Relaxed structures from a DFT study of Ge on Ga's site at the perfect screw dislocation in GaAs (F-43m)

They can include metastable forms and reference structures, such as a clean host or a free molecule. Learned potentials proposed many of the starting structures, and made any amorphous part.

The defect in the dipole's cell (As288Ga287Ge, charge +1), relaxed in r2SCAN:
576
Lattice="21.2493 -19.6576 2.0034 20.655 19.6576 -2.0062 0 0 16.0337" pbc="T T T"
Ga 30.101 10.235 -0.972
As 27.772 9.471 -0.755
Ga 13.839 6.886 -0.676
As 13.843 9.34 -0.746
As 25.46 6.185 -0.565
Ga 16.155 10.177 -0.597
Ga 23.12 10.264 -0.567
As 16.153 12.634 -0.561
Ga 25.427 13.56 -0.592
As 18.51 6.124 -0.505
Ga 20.818 6.967 -0.488
As 20.808 9.422 -0.529
As 23.112 12.72 -0.506
Ga 18.461 13.475 -0.473
Ga 18.54 3.672 -0.361
As 18.438 15.93 -0.324
Ga 20.739 16.784 -0.294
Ga 40.735 0.402 0.027
As 20.662 19.234 -0.028
Ga 5.79 0.482 0.113
Ga 30.02 0.522 0.336
As 25.705 -3.651 0.387
Ga 14.124 -2.955 0.381
As 5.688 2.922 0.386
Ga 36 3.623 0.422
Ga 28.02 -2.809 0.472
As 33.669 2.728 0.605
Ga 8.005 3.693 0.621
As 11.854 -3.883 0.693
As 8.01 6.16 0.734
As 30.404 -6.95 0.839
Ga 11.812 -6.297 0.772
Ga 31.263 6.958 0.94
As 10.336 9.398 0.984
As 31.293 9.413 0.978
As 9.46 -6.97 1.12
Ga 10.331 6.936 1.064
Ga 32.711 -6.154 1.201
As 28.926 6.257 1.217
Ga 12.666 10.169 1.21
As 32.695 -3.665 1.297
As 12.728 2.782 1.33
Ga 28.947 3.842 1.313
Ga 26.61 10.284 1.294
As 15.017 6.089 1.374
Ga 24.296 7.003 1.448
As 17.323 9.379 1.425
As 24.293 9.457 1.421
As 26.614 12.744 1.364
Ga 14.978 13.451 1.427
Ga 7.04 -2.768 1.529
Ga 15.031 3.632 1.52
As 21.989 6.157 1.524
Ga 17.331 6.922 1.475
Ga 19.634 10.219 1.475
As 19.623 12.674 1.527
Ga 21.932 13.516 1.523
As 4.738 -3.639 1.587
Ga 35.026 -2.926 1.579
As 26.664 2.904 1.569
As 10.713 -0.57 1.659
As 19.712 2.851 1.679
Ga 22.012 3.702 1.664
As 21.897 15.969 1.682
As 34.885 -0.471 1.905
Ga 12.947 0.367 1.917
Ga 26.607 0.435 1.894
As 17.505 -0.454 2.023
As 24.341 -0.396 1.979
Ga 2.285 0.439 2.006
Ga 19.797 0.404 1.968
Ga 37.219 0.374 2.005
As 6.957 -0.333 2.097
As 20.009 -16.806 2.296
Ga 22.314 -15.951 2.309
As 22.198 -3.691 2.287
Ga 17.572 -2.904 2.274
Ga 24.499 -2.837 2.324
As 22.287 -13.498 2.445
As 19.924 -6.987 2.442
Ga 22.235 -6.144 2.445
As 15.271 -3.753 2.403
As 37.159 2.814 2.388
Ga 4.535 3.73 2.408
Ga 17.639 -12.738 2.492
Ga 24.6 -12.661 2.518
As 17.622 -10.283 2.543
As 24.595 -10.203 2.547
Ga 19.938 -9.442 2.492
Ga 15.282 -6.205 2.538
As 15.316 -13.579 2.598
As 26.912 -6.905 2.606
As 29.268 -3.629 2.612
Ga 10.612 -2.915 2.612
Ga 26.909 -9.362 2.68
As 9.176 3.011 2.723
Ga 12.969 -9.475 2.761
As 12.97 -7.028 2.772
Ga 29.242 -6.102 2.785
Ga 32.451 3.666 2.781
Ga 30.024 0.603 2.936
As 32.479 6.118 2.852
Ga 30.107 10.249 3.042
Ga 9.077 0.606 3.068
As 11.523 6.106 3.136
As 33.919 -7.035 3.199
Ga 8.287 -6.099 3.189
Ga 11.525 3.638 3.23
As 30.119 3.01 3.262
Ga 13.841 6.915 3.336
Ga 27.768 7.017 3.285
As 13.831 9.377 3.267
As 27.78 9.469 3.27
As 8.315 -3.63 3.362
Ga 31.562 -2.922 3.364
As 25.46 6.19 3.447
Ga 16.15 10.19 3.41
Ga 23.117 10.256 3.442
As 16.142 12.648 3.446
Ga 25.424 13.551 3.409
As 18.503 6.113 3.502
Ga 20.812 6.959 3.518
As 20.806 9.414 3.477
As 23.111 12.71 3.5
Ga 18.453 13.485 3.537
As 36.217 -3.748 3.566
Ga 3.543 -2.832 3.65
As 16.219 2.809 3.584
Ga 18.529 3.657 3.648
Ga 25.487 3.737 3.563
Ga 38.52 -2.905 3.696
As 23.186 2.889 3.685
As 18.423 15.941 3.687
Ga 20.725 16.792 3.719
As 38.452 -0.452 3.949
As 27.904 -0.338 3.876
As 3.385 -0.394 3.993
As 20.961 -0.423 3.996
Ga 16.265 0.371 3.966
Ga 23.237 0.441 3.966
Ga 40.747 0.404 4.002
As 20.633 19.241 3.996
As 13.938 -0.484 4.068
Ga 5.653 0.439 4.077
Ga 33.895 0.369 4.062
As 23.48 -16.771 4.29
Ga 18.824 -15.995 4.327
As 18.739 -3.726 4.292
Ga 21.039 -2.871 4.262
As 31.667 -0.574 4.324
Ga 18.765 -6.178 4.44
As 25.69 -3.64 4.391
Ga 14.079 -2.927 4.388
Ga 27.992 -2.776 4.448
As 5.709 2.906 4.397
As 18.803 -13.54 4.476
As 25.763 -13.474 4.529
Ga 21.118 -12.696 4.458
As 21.107 -10.24 4.498
Ga 23.423 -9.399 4.535
As 16.455 -7.019 4.528
As 23.412 -6.942 4.475
Ga 35.985 3.64 4.46
Ga 14.152 -12.751 4.649
Ga 16.462 -9.471 4.565
Ga 25.727 -6.101 4.565
As 33.682 2.785 4.647
Ga 28.077 -12.656 4.7
As 14.148 -10.304 4.714
As 28.077 -10.204 4.706
As 11.745 -3.663 4.678
Ga 7.998 3.831 4.682
Ga 11.759 -6.147 4.773
As 7.988 6.253 4.758
Ga 30.403 -9.428 4.936
As 30.411 -6.972 4.853
Ga 31.273 6.952 4.922
As 10.339 9.409 4.994
As 31.287 9.408 4.989
As 9.451 -6.947 5.135
Ga 10.335 6.951 5.071
Ga 32.763 -6.304 5.199
As 28.956 6.168 5.241
As 32.804 -3.887 5.281
Ga 12.665 10.179 5.253
Ga 26.598 10.293 5.3
As 12.722 2.733 5.369
Ga 28.941 3.706 5.362
As 15.013 6.071 5.378
As 17.322 9.376 5.427
As 24.289 9.451 5.43
As 26.598 12.743 5.376
Ga 7.06 -2.81 5.503
Ga 15.03 3.607 5.536
As 21.982 6.158 5.531
Ga 17.327 6.916 5.482
Ga 24.29 6.996 5.46
Ga 19.635 10.217 5.481
As 19.628 12.675 5.528
Ga 14.979 13.443 5.451
Ga 21.94 13.52 5.527
As 4.745 -3.654 5.585
Ga 35.072 -2.958 5.59
As 26.634 2.923 5.587
Ga 9.041 0.554 5.674
As 19.711 2.851 5.684
Ga 22.012 3.705 5.667
As 21.91 15.976 5.681
As 35.139 -0.505 5.936
Ga 19.78 0.402 5.944
Ga 26.736 0.483 5.86
As 17.499 -0.461 5.97
As 6.832 -0.39 6.027
As 24.436 -0.381 5.984
Ga 37.38 0.378 6.021
Ga 12.853 0.327 6.132
Ga 2.275 0.439 6.051
As 20.001 -16.807 6.296
Ga 22.308 -15.959 6.311
As 22.21 -3.682 6.303
Ga 17.562 -2.908 6.268
Ga 24.512 -2.824 6.341
As 15.263 -3.76 6.383
As 37.193 2.813 6.392
Ga 4.529 3.728 6.39
As 22.287 -13.504 6.451
Ga 17.635 -12.728 6.505
Ga 24.6 -12.664 6.527
Ga 19.941 -9.435 6.504
As 19.93 -6.98 6.455
Ga 15.279 -6.212 6.533
Ga 22.242 -6.137 6.457
As 15.319 -13.563 6.615
As 17.626 -10.274 6.557
As 24.59 -10.21 6.554
As 26.899 -6.931 6.608
As 29.222 -3.658 6.589
Ga 12.961 -9.476 6.735
Ga 26.908 -9.389 6.682
As 12.961 -7.025 6.72
As 9.171 2.867 6.655
Ga 29.219 -6.117 6.782
Ga 10.611 -3.016 6.826
Ga 32.424 3.65 6.796
As 31.645 -0.598 6.91
As 32.46 6.111 6.856
Ga 30.101 10.241 7.048
As 10.697 -0.591 7.083
As 11.508 6.099 7.139
Ga 8.266 -6.107 7.21
Ga 31.558 -3.026 7.165
Ga 11.481 3.636 7.205
As 33.913 -7.025 7.269
As 30.119 2.871 7.333
Ga 13.84 6.885 7.34
Ga 27.763 7.027 7.252
As 13.843 9.339 7.271
As 27.773 9.471 7.263
As 8.272 -3.651 7.402
Ga 16.155 10.176 7.419
Ga 23.121 10.263 7.449
Ga 25.428 13.561 7.425
As 18.51 6.124 7.512
As 25.46 6.184 7.453
Ga 20.818 6.966 7.529
As 20.809 9.422 7.487
As 16.154 12.632 7.455
As 23.113 12.72 7.511
Ga 18.462 13.474 7.544
As 36.213 -3.759 7.605
As 16.244 2.816 7.601
Ga 25.473 3.731 7.6
Ga 38.512 -2.908 7.721
Ga 3.56 -2.825 7.65
As 23.172 2.888 7.693
Ga 18.542 3.672 7.656
As 18.439 15.929 7.691
Ga 20.739 16.784 7.722
Ga 33.797 0.323 7.857
Ga 23.225 0.438 7.939
As 38.447 -0.459 8.022
As 3.485 -0.381 8.005
As 20.932 -0.419 7.989
As 27.78 -0.392 7.96
Ga 16.43 0.38 7.97
Ga 40.73 0.403 8.045
As 20.663 19.234 7.987
As 14.189 -0.505 8.056
Ga 5.79 0.482 8.13
As 23.469 -16.768 8.301
Ga 18.838 -15.986 8.34
As 18.723 -3.72 8.298
Ga 21.024 -2.868 8.266
Ga 29.985 0.554 8.306
Ga 18.754 -6.174 8.447
As 25.698 -3.658 8.404
Ga 14.124 -2.954 8.398
As 5.688 2.921 8.402
As 18.811 -13.535 8.481
As 25.764 -13.474 8.54
Ga 21.122 -12.694 8.464
As 21.11 -10.241 8.506
Ga 23.424 -9.402 8.544
As 16.442 -7.012 8.537
As 23.412 -6.948 8.485
Ga 28.01 -2.814 8.487
Ga 35.978 3.614 8.45
Ga 16.45 -9.467 8.574
Ga 25.726 -6.113 8.572
As 33.671 2.733 8.629
Ga 8.004 3.693 8.637
Ga 14.132 -12.739 8.655
Ga 28.073 -12.635 8.744
As 14.127 -10.28 8.721
As 28.076 -10.185 8.732
As 11.855 -3.881 8.71
Ga 11.812 -6.295 8.79
As 8.01 6.159 8.751
Ga 30.41 -9.417 8.948
As 30.403 -6.951 8.855
Ga 31.278 6.965 8.918
As 10.335 9.397 9
As 31.291 9.418 9
As 9.46 -6.965 9.138
Ga 10.33 6.935 9.08
Ga 32.71 -6.155 9.216
As 28.937 6.258 9.231
Ga 12.666 10.168 9.227
As 32.695 -3.667 9.311
As 12.728 2.782 9.347
Ga 28.937 3.837 9.3
Ga 26.611 10.286 9.309
As 15.018 6.089 9.391
As 17.323 9.378 9.442
As 24.294 9.457 9.438
As 26.615 12.745 9.382
Ga 14.981 13.443 9.444
Ga 7.041 -2.769 9.546
Ga 15.032 3.631 9.537
As 21.989 6.157 9.542
Ga 17.331 6.922 9.492
Ga 24.297 7.002 9.465
Ga 19.635 10.218 9.492
As 19.624 12.673 9.543
Ga 21.933 13.516 9.54
As 4.739 -3.639 9.602
Ga 35.027 -2.933 9.6
As 26.657 2.906 9.591
As 10.713 -0.569 9.676
As 19.713 2.851 9.698
Ga 22.014 3.702 9.683
As 21.899 15.968 9.698
As 34.885 -0.482 9.921
Ga 12.947 0.368 9.934
Ga 26.599 0.437 9.909
As 17.506 -0.453 10.04
As 24.336 -0.398 9.996
Ga 2.285 0.439 10.022
Ga 19.798 0.404 9.986
Ga 37.214 0.373 10.026
As 6.958 -0.334 10.113
As 20.002 -16.805 10.313
Ga 22.309 -15.952 10.327
As 22.196 -3.692 10.304
Ga 17.573 -2.903 10.291
Ga 24.496 -2.838 10.341
As 15.272 -3.751 10.42
As 37.158 2.815 10.409
Ga 4.536 3.73 10.425
As 22.285 -13.498 10.461
Ga 17.63 -12.739 10.507
Ga 24.598 -12.662 10.535
Ga 19.937 -9.442 10.508
As 19.923 -6.987 10.458
Ga 22.233 -6.144 10.462
As 15.312 -13.581 10.605
As 17.622 -10.283 10.558
As 24.594 -10.204 10.564
As 26.91 -6.907 10.623
Ga 15.282 -6.203 10.555
As 29.264 -3.633 10.626
Ga 10.613 -2.914 10.629
Ga 26.908 -9.364 10.697
As 9.176 3.011 10.739
Ga 32.449 3.654 10.747
Ga 12.967 -9.471 10.774
As 12.971 -7.024 10.79
Ga 29.241 -6.105 10.802
As 32.478 6.111 10.845
Ga 30.017 0.596 10.911
Ga 9.077 0.606 11.085
Ga 30.111 10.246 11.059
As 33.919 -7.037 11.215
Ga 8.288 -6.1 11.208
Ga 11.526 3.638 11.247
As 11.523 6.105 11.153
As 30.119 3.003 11.253
Ga 27.77 7.021 11.284
As 13.831 9.376 11.284
As 27.781 9.472 11.287
As 8.315 -3.63 11.381
Ga 31.559 -2.928 11.375
Ga 13.841 6.914 11.353
Ga 16.151 10.188 11.428
Ga 25.424 13.551 11.426
As 18.503 6.113 11.52
As 25.464 6.191 11.463
Ga 20.813 6.959 11.535
As 20.806 9.414 11.494
Ga 23.117 10.256 11.458
As 16.143 12.645 11.464
As 23.111 12.711 11.517
As 36.222 -3.758 11.582
As 16.219 2.809 11.601
Ga 25.49 3.738 11.581
Ga 18.454 13.483 11.554
Ga 38.523 -2.909 11.713
Ga 3.544 -2.833 11.666
As 23.19 2.89 11.707
Ga 18.529 3.657 11.666
As 18.425 15.939 11.704
Ga 20.727 16.791 11.736
As 27.905 -0.338 11.887
As 38.458 -0.455 11.963
As 3.386 -0.394 12.009
As 20.963 -0.422 12.015
Ga 16.266 0.371 11.983
Ga 23.239 0.441 11.985
Ga 40.752 0.402 12.019
As 20.636 19.24 12.013
As 13.938 -0.484 12.086
Ga 33.882 0.331 12.079
Ga 5.655 0.438 12.094
As 23.481 -16.771 12.305
As 18.74 -3.725 12.31
Ga 21.039 -2.871 12.28
As 31.647 -0.577 12.331
Ga 18.825 -15.996 12.351
As 25.69 -3.641 12.407
Ga 14.08 -2.927 12.405
As 5.71 2.906 12.413
As 18.804 -13.54 12.489
As 25.763 -13.474 12.545
Ga 21.119 -12.696 12.474
As 21.107 -10.24 12.515
As 16.455 -7.019 12.544
As 23.412 -6.942 12.492
Ga 18.765 -6.178 12.457
Ga 27.99 -2.774 12.461
Ga 36.007 3.655 12.489
Ga 14.15 -12.753 12.65
Ga 16.462 -9.471 12.579
Ga 23.423 -9.399 12.552
Ga 25.727 -6.101 12.581
Ga 28.077 -12.657 12.717
As 14.148 -10.305 12.727
As 28.077 -10.204 12.723
As 11.745 -3.663 12.696
As 33.675 2.796 12.652
Ga 7.999 3.831 12.698
Ga 11.76 -6.146 12.79
As 7.989 6.253 12.775
As 30.411 -6.972 12.869
Ga 31.271 6.934 12.901
Ga 30.403 -9.428 12.953
As 10.339 9.41 13.011
As 31.293 9.393 13.008
Ga 10.335 6.951 13.087
As 9.453 -6.949 13.156
Ga 32.763 -6.307 13.215
As 28.955 6.176 13.25
As 32.805 -3.889 13.294
Ga 28.953 3.721 13.331
Ga 12.665 10.179 13.27
Ga 26.598 10.294 13.315
As 12.721 2.732 13.385
As 15.012 6.071 13.395
As 17.322 9.375 13.445
As 24.288 9.452 13.447
As 26.598 12.743 13.393
Ga 7.06 -2.811 13.52
As 21.983 6.158 13.549
Ga 17.326 6.916 13.499
Ga 24.29 6.998 13.474
Ga 19.635 10.217 13.498
As 19.628 12.675 13.546
Ga 14.98 13.442 13.468
Ga 21.939 13.52 13.544
As 4.745 -3.654 13.603
Ga 35.075 -2.97 13.603
As 26.651 2.925 13.607
Ga 15.029 3.607 13.553
Ga 9.041 0.554 13.691
As 19.711 2.851 13.702
Ga 22.012 3.706 13.685
As 21.911 15.976 13.699
As 35.149 -0.513 13.945
Ga 26.747 0.484 13.872
As 17.499 -0.462 13.987
As 6.833 -0.39 14.044
As 24.444 -0.378 14.003
Ga 19.78 0.402 13.962
Ga 37.391 0.372 14.033
Ga 12.852 0.327 14.149
Ga 2.278 0.439 14.068
As 20.009 -16.808 14.314
Ga 22.314 -15.958 14.328
As 22.213 -3.68 14.32
Ga 17.562 -2.909 14.285
As 15.263 -3.762 14.401
Ga 24.515 -2.822 14.358
As 37.206 2.809 14.41
Ga 4.533 3.729 14.407
As 22.289 -13.504 14.467
Ga 17.647 -12.724 14.518
Ga 24.602 -12.663 14.544
Ga 19.944 -9.433 14.52
As 19.931 -6.979 14.472
Ga 15.279 -6.214 14.55
Ga 22.244 -6.136 14.474
As 15.326 -13.555 14.62
As 17.628 -10.272 14.572
As 24.591 -10.209 14.571
As 26.9 -6.93 14.624
As 29.223 -3.656 14.604
Ga 12.963 -9.48 14.746
Ga 26.909 -9.388 14.699
As 12.96 -7.028 14.737
As 9.171 2.867 14.672
Ga 29.22 -6.117 14.799
Ga 10.61 -3.016 14.843
Ge 32.433 3.64 14.798
As 31.648 -0.605 14.922
As 32.463 6.111 14.872
As 10.697 -0.592 15.1
Ga 8.266 -6.107 15.227
Ga 31.56 -3.036 15.181
Ga 11.481 3.637 15.222
As 11.508 6.099 15.156
As 33.913 -7.025 15.286
As 30.119 2.859 15.323
Ga 27.76 7.028 15.265
As 8.272 -3.651 15.421
As 36.214 -3.76 15.622
As 16.243 2.815 15.617
Ga 25.479 3.732 15.614
Ga 38.514 -2.911 15.737
Ga 3.56 -2.825 15.668
As 23.177 2.889 15.709
Ga 33.802 0.296 15.858
As 38.452 -0.461 16.038
As 3.485 -0.381 16.022
As 20.935 -0.419 16.006
As 27.797 -0.378 15.977
Ga 16.429 0.38 15.987
Ga 23.229 0.438 15.956
As 14.188 -0.506 16.073
As 23.474 -16.768 16.318
As 18.723 -3.721 16.315
Ga 21.025 -2.868 16.283
Ga 18.852 -15.984 16.356
As 18.815 -13.534 16.498
Ga 21.127 -12.692 16.481
As 21.112 -10.239 16.523
As 23.415 -6.944 16.502
Ga 18.754 -6.177 16.464
As 25.766 -13.473 16.557
Ga 16.45 -9.474 16.591
Ga 23.426 -9.4 16.561
As 16.439 -7.017 16.554
Ga 25.73 -6.108 16.589
Ga 14.165 -12.748 16.667
As 14.12 -10.288 16.737
As 28.077 -10.184 16.749
Ga 28.074 -12.634 16.761
Ga 30.41 -9.415 16.965
